Calculated properties

With DFT-PBEsol, we obtain for a neutral missing S atom (site 4 of 4) in V$_5$KS$_8$ in C2/m (28-atom cell) a N(E) within ~0.4 eV of E$_F$ of 0.617 states/eV per atom, a total magnetic moment per cell of 0.000 Bohr magnetons and a highest spin moment of any atom of 0.000 Bohr magnetons.
With DFT (r2SCAN), we obtain for ordered In$_{0.5}$Ga$_{1.5}$NSb in C2 a N(E) within ~0.4 eV of E$_F$ of 0.144 states/eV per atom.
Calculations on SnGe4C in Cm with DFT-PBEsol yield a N(E) within ~0.4 eV of E$_F$ of 0.138 states/eV per atom.
Calculations on a neutral missing S atom (site 1 of 2) in Zr$_6$B$_2$CS$_3$ in P-1 (36-atom cell) with HSEsol yield a N(E) within ~0.4 eV of E$_F$ of 0.262 states/eV per atom.
Calculations on Bi substituting for Te (site 3 of 4) in TiMo3Te8 in Pmm2 (1 in 16) with HSE12 yield a N(E) within ~0.4 eV of E$_F$ of 0.183 states/eV per atom.
Calculations on Pb substituting for Al in MoSi2-type Au2Al in I4/mmm (1 in 9) with OFR2 yield a N(E) within ~0.4 eV of E$_F$ of 0.284 states/eV per atom.
Calculations on Pd$_3$PtTe$_8$ in P-3m1 with vdW-DF2 yield a N(E) within ~0.4 eV of E$_F$ of 0.462 states/eV per atom.
With optB88-vdW, we obtain for In$_5$NAs$_3$Sb in Cm a N(E) within ~0.4 eV of E$_F$ of 0.103 states/eV per atom.
Calculations on Cd substituting for Al (9-fold site) in PdAl5 in I4/mcm (1 in 40) with r²SCAN+SOC yield a N(E) within ~0.4 eV of E$_F$ of 0.263 states/eV per atom.
Calculations on CdPb$_2$Te$_3$ in Immm with v2-sregTM yield a N(E) within ~0.4 eV of E$_F$ of 0.134 states/eV per atom.
With DFT-PBEsol, we obtain for substitutional Si on the Al site (site 3 of 7) in Al$_3$Cu in P-3m1 (8.33% Si) a N(E) within ~0.4 eV of E$_F$ of 0.382 states/eV per atom.
With DFT (r2SCAN), we obtain for Ge$_2$Si$_3$C$_3$ in Pm a N(E) within ~0.4 eV of E$_F$ of 0.173 states/eV per atom.
With GAM, we obtain for substitutional Cd on the Ga site in GaAuSc in P-6m2 (1 in 12) a N(E) within ~0.4 eV of E$_F$ of 0.609 states/eV per atom.
With hybrid DFT (HSE06), we obtain for a neutral missing Al atom in Al$_2$FeB$_2$ in P4/mbm (40-atom cell) a N(E) within ~0.4 eV of E$_F$ of 0.196 states/eV per atom, a DOS spin polarization near E$_F$ of -27.61 %, a total magnetic moment per cell of 10.53 Bohr magnetons and a highest spin moment of any atom of 1.711 Bohr magnetons.
Calculations on Hf2Zr2N3 in Cm with DFT-PBEsol yield a N(E) within ~0.4 eV of E$_F$ of 0.438 states/eV per atom.
With DFT (LDA), we obtain for Ti8SiGeC4S2 in Imm2 a N(E) within ~0.4 eV of E$_F$ of 0.373 states/eV per atom.
Calculations on Pd5PtCu4 in P2/m with HISS (remark: doubtful: the k-mesh, or the interpolation on it, may be too coarse) yield a N(E) within ~0.4 eV of E$_F$ of 0.541 states/eV per atom.
With r²SCAN+D3(BJ), we obtain for CuNi$_2$S$_6$ in C2/m a N(E) within ~0.4 eV of E$_F$ of 0.539 states/eV per atom.
With DFT (LDA), we obtain for GaNiY in Pnma a N(E) within ~0.4 eV of E$_F$ of 0.707 states/eV per atom.
With DFT-PBEsol, we obtain for neutral Fe on the Hf site (8-fold site) in Zn$_3$FeHf$_4$ in P4/mmm (32-atom cell) (remark: doubtful) a N(E) within ~0.4 eV of E$_F$ of 0.623 states/eV per atom, a total magnetic moment per cell of 5.128 Bohr magnetons and a highest spin moment of any atom of 2.694 Bohr magnetons.
With DFT-PBEsol, we obtain for PtPd$_3$Zr$_4$Ge$_4$ in Pm a N(E) within ~0.4 eV of E$_F$ of 0.306 states/eV per atom and an alloy formation enthalpy from the Pnma parent compounds ZrPtGe and ZrPdGe of -2.633 meV per atom.
Calculations on Ga substituting for Si in Ba2Pt5Si in I4mm (1 in 4) with DFT (r2SCAN) yield a N(E) within ~0.4 eV of E$_F$ of 0.355 states/eV per atom.
With SOGGA, we obtain for Ni$_2$Pt$_3$Ir$_5$ in Cm a N(E) within ~0.4 eV of E$_F$ of 1.360 states/eV per atom, a DOS spin polarization near E$_F$ of -5.69 % and a highest spin moment of any atom of 0.298 Bohr magnetons.
With mBEEF, we obtain for GaV$_3$C in Cmcm a N(E) within ~0.4 eV of E$_F$ of 0.648 states/eV per atom.
Calculations on substitutional Sn on the Si site (site 1 of 2) in NiHf$_2$Si$_3$ in Fmmm (1 in 18) with hybrid DFT (HSE06) yield a N(E) within ~0.4 eV of E$_F$ of 0.200 states/eV per atom.
Calculations on ordered In$_{0.2}$Ga$_{0.8}$P$_{0.4}$Sb$_{0.6}$ in Cm with optPBE-vdW yield a N(E) within ~0.4 eV of E$_F$ of 0.054 states/eV per atom.
With EV93, we obtain for ordered Ta$_{1.5}$Nb$_{0.5}$CN in P-6m2 a N(E) within ~0.4 eV of E$_F$ of 0.512 states/eV per atom.
Calculations on a neutral Ru vacancy (site 2 of 2) in Ru3CoRh2Al6 in Cmmm (36-atom cell) with SG4 yield a N(E) within ~0.4 eV of E$_F$ of 0.496 states/eV per atom.
Calculations on Y$_6$AsSb$_5$ in C2/m with r²SCAN+SOC yield a N(E) within ~0.4 eV of E$_F$ of 0.117 states/eV per atom.
With vdW-DF2, we obtain for neutral Mn on the Zn site in ZnFe$_2$MnN in P4/mmm (30-atom cell) a N(E) within ~0.4 eV of E$_F$ of 1.116 states/eV per atom, a DOS spin polarization near E$_F$ of -12.44 %, a total magnetic moment per cell of 33.46 Bohr magnetons and a highest spin moment of any atom of 3.555 Bohr magnetons.
With DFT (r2SCAN), we obtain for NbRuO$_4$ in R-3m a N(E) within ~0.4 eV of E$_F$ of 0.753 states/eV per atom.
Calculations on Cd substituting for Cu (site 3 of 3) in AgCu3Zn4 in P4/mmm (1 in 12) with HISS yield a N(E) within ~0.4 eV of E$_F$ of 0.201 states/eV per atom.